DFT results

r2SCAN+rVV10 predicts that zinc blende AlN co-doped with 16.7% Mg and 16.7% Zr on the cation sites (σ = 0, single SQS configuration, Al₃₂Mg₈Zr₈N₄₈) has a volume per cation site of 23.11 Å³.
r2SCAN+rVV10 predicts that co-substituted antipolar Pbca-HfO₂ with Ta at a cation fraction of 6.25% and N at an anion fraction of 3.12% (σ = 0, single SQS configuration, Hf₃₀Ta₂O₆₂N₂) has a volume per cation site of 32.78 Å³.
r2SCAN+rVV10 predicts that gadolinium-doped wurtzite AlN (33.3% of cation sites) (stress-free, single Al₃₂Gd₁₆N₄₈ special quasirandom structure, lowest-barrier path found without constraints for polarization reversal in 48 formula units) (remark: 4f levels left out) has a volume per cation site (at the transition state) of 25.87 Å³, a c/a ratio (at the transition state) of 1.585 and a theoretical band gap (at the transition state) of 2.89 eV.
r2SCAN+rVV10 gives w-Al₀.₆₇Sc₀.₃₃N with Zn at 18.8% of the metal sites and charge-balancing vacancies at 6.25% of the N sites (σ = 0, single SQS configuration, Al₂₃Sc₁₆Zn₉N₄₅) a volume per cation site of 23.91 Å³, a c/a ratio of 1.488 and a mean internal parameter u of 0.4171.
r2SCAN+rVV10 predicts that antipolar orthorhombic (Pbca) ZrO₂ co-doped with 6.25 cat.% La and 6.25 cat.% Ta (σ = 0, single SQS configuration, Zr₂₈La₂Ta₂O₆₄) has a volume per cation site of 34.18 Å³.
r2SCAN+rVV10 gives cadmium-doped wurtzite ZnO (16.7% of cation sites) (stress-free, single Zn₄₀Cd₈O₄₈ special quasirandom structure, lowest-barrier path found without constraints for polarization reversal in 48 formula units) a volume per cation site (at the transition state) of 25.08 Å³, a c/a ratio (at the transition state) of 1.579 and a theoretical band gap (at the transition state) of 0.92 eV.
r2SCAN+rVV10 predicts that antipolar Pbca HfO₂ co-doped with 12.5% La and 6.25% Ge on the cation sublattice and charge-compensated by 3.12% vacancies on the O sublattice (σ = 0, single SQS configuration, Hf₂₆La₄Ge₂O₆₂) has a volume per cation site of 34.15 Å³.
r2SCAN+rVV10 predicts that O-deficient, Gd-doped monoclinic Hf₀.₅Zr₀.₅O₂ (P21/c), 12.5% of cation sites holding Gd and 3.12% of O sites empty for charge neutrality (in-plane lattice fixed to the polar phase's (111) plane at +2% biaxial strain, most stable orientation of this phase, one Hf₁₄Zr₁₄Gd₄O₆₂ special quasirandom structure) has a volume per cation site of 34.54 Å³ and a mean in-plane stress (positive if tensile) of -1.9 GPa.
r2SCAN+rVV10 gives wurtzite Al0.75Sc0.25N with Hf on 6.25% of the cation sites and compensating vacancies on 2.08% of the cation sites ((0001) film at -2% biaxial strain, one quasi-random Al32Sc12Hf3N48 cell) a volume per cation site of 22.45 Å³, a c/a ratio of 1.570, a mean internal parameter u of 0.3937 and a mean in-plane stress (positive if tensile) of -6.7 GPa.
r2SCAN+rVV10 gives t-Hf₀.₅Zr₀.₅O₂:Al (P42/nmc) with 12.5% Al on the cation sublattice and 3.12% charge-compensating V_O on the O sublattice (σ = 0, single SQS configuration, Hf₁₄Zr₁₄Al₄O₆₂) (remark: the tetragonal cell is distorted, and is tetragonal only on average) a volume per cation site of 32.68 Å³.
r2SCAN+rVV10 gives antipolar orthorhombic (Pbca) HfO₂ doped with 3.12 cat.% Sr, charge-compensated by oxygen vacancies on 1.56% of the O sites (in-plane lattice fixed to the polar phase's (001) plane at +3% biaxial strain, most stable orientation of this phase, one Hf₃₁SrO₆₃ special quasirandom structure) a volume per cation site of 34.14 Å³ and a mean in-plane stress (positive if tensile) of 10.0 GPa.
r2SCAN+rVV10 predicts that B-doped layered hexagonal GaN (8.33% of cation sites, layers held flat) (pinned to the wurtzite polymorph's (0001) surface mesh, biaxial in-plane strain of 0%, cation disorder from a single Ga₄₄B₄N₄₈ SQS) has a volume per cation site of 21.96 Å³, a c/a ratio of 1.662 and a mean in-plane stress (positive if tensile) of -13.4 GPa.
r2SCAN+rVV10 gives polar o-Hf₀.₅Zr₀.₅O₂ with 3.12% of the cations replaced by Mg and 1.56% of the O sites left vacant as compensation (in-plane lattice fixed to the polar phase's (111) plane at 0% biaxial strain, most stable orientation of this phase, one Zr₁₆Hf₁₅MgO₆₃ special quasirandom structure) a volume per cation site of 33.54 Å³ and a mean in-plane stress (positive if tensile) of 0.4 GPa.
r2SCAN+rVV10 gives polar orthorhombic (Pca21) Hf0.5Zr0.5O2 with Zn on 3.12% of the cation sites and compensating vacancies on 1.56% of the O sites ((111) film at 0% biaxial strain, one quasi-random Zr16Hf15ZnO63 cell) a volume per cation site of 33.57 Å³, a mean polar displacement of the anions from their fluorite sites of 0.271 Å and a mean in-plane stress (positive if tensile) of 0.5 GPa.
r2SCAN+rVV10 predicts that scandium-doped wurtzite AlN (41.7% of cation sites) ((0001) film, +3% biaxial strain, Al₂₈Sc₂₀N₄₈ SQS cell, homogeneous polarization switching via the h-BN-like structure) has a volume per cation site (at the transition state) of 21.96 Å³, a c/a ratio (at the transition state) of 1.283 and a theoretical band gap (at the transition state) of 1.60 eV.
r2SCAN+rVV10 gives zinc blende Al0.67Sc0.33N with P on 8.33% of the anion sites (σ = 0, single SQS configuration, Al₃₂Sc₁₆P₄N₄₄) a volume per cation site of 24.52 Å³.
r2SCAN+rVV10 predicts that wurtzite AlN co-doped with Mg (4.17% of cation sites) and Hf (4.17% of cation sites) (stress-free, single Al₄₄Mg₂Hf₂N₄₈ special quasirandom structure, lowest-barrier path found without constraints for polarization reversal in 48 formula units) has a volume per cation site (at the transition state) of 21.66 Å³, a c/a ratio (at the transition state) of 1.607 and a theoretical band gap (at the transition state) of 4.04 eV.
r2SCAN+rVV10 predicts that wurtzite Al0.75Sc0.25N with La on 8.33% of the cation sites ((0001) film at +3% biaxial strain, one quasi-random Al32Sc12La4N48 cell, lowest unconstrained path found for polarization reversal in 48 formula units) has a volume per cation site (at the transition state) of 24.35 Å³, a c/a ratio (at the transition state) of 1.443 and a theoretical band gap (at the transition state) of 2.76 eV.
r2SCAN+rVV10 predicts that antipolar orthorhombic (Pbca) ZrO₂ doped with 9.38 cat.% Sr, charge-compensated by oxygen vacancies on 4.69% of the O sites (σ = 0, single SQS configuration, Zr₂₉Sr₃O₆₁) has a volume per cation site of 34.71 Å³.
r2SCAN+rVV10 predicts that Pbca ZrO₂ with 3.12% Ge cation-site substitution and 3.12% uncompensated O-site vacancies (σ = 0, single SQS configuration, Zr₃₁GeO₆₂) has a volume per cation site of 33.66 Å³.
r2SCAN+rVV10 gives polar o-ZrO₂ with 3.12% of the cations replaced by Mg and 1.56% of the O sites left vacant as compensation (ε = +2% (biaxial), (111) film, Zr₃₁MgO₆₃ SQS supercell, uniform P reversal, spacer and polar layers trading places) a volume per cation site (at the transition state) of 34.52 Å³ and a theoretical band gap (at the transition state) of 4.25 eV.
r2SCAN+rVV10 gives wurtzite AlN with Ca on 8.33% of the cation sites and Zr on 8.33% of the cation sites ((0001) film at +3% biaxial strain, one quasi-random Al40Ca4Zr4N48 cell) a volume per cation site of 23.22 Å³, a c/a ratio of 1.488, a mean internal parameter u of 0.3983 and a mean in-plane stress (positive if tensile) of 9.9 GPa.
r2SCAN+rVV10 gives t-HfO₂:Nd (P42/nmc) with 6.25% Nd on the cation sublattice and 1.56% charge-compensating V_O on the O sublattice (in-plane lattice fixed to the polar phase's (111) plane at -2% biaxial strain, most stable orientation of this phase, one Hf₃₀Nd₂O₆₃ special quasirandom structure) (remark: the tetragonal cell is distorted, and is tetragonal only on average) a volume per cation site of 33.22 Å³ and a mean in-plane stress (positive if tensile) of -3.4 GPa.
r2SCAN+rVV10 gives beryllium-doped wurtzite ZnO (41.7% of cation sites) (stress-free, single Zn₂₈Be₂₀O₄₈ special quasirandom structure, lowest-barrier path found without constraints for polarization reversal in 48 formula units) a volume per cation site (at the transition state) of 19.60 Å³, a c/a ratio (at the transition state) of 1.684 and a theoretical band gap (at the transition state) of 2.51 eV.